[r2SCAN] atom of tungsten replacing scandium at the coincidence interface joining the (111) face of Al₃Sc to the (0001) face of titanium, substituted for Sc at a distance of 3.6 Å from the interface, solute areal density 1/(0.87 nm²), lattice-matched with 1:4 surface cells at a relative rotation of 0°, Ti lattice strained -1.6% and -1.6% (remark: not checked against measurements; an idealized interface, with no sites tried inside the Ti): segregation energy from substitutional solution in the Al₃Sc bulk (negative when the solute is bound) = -0.32 eV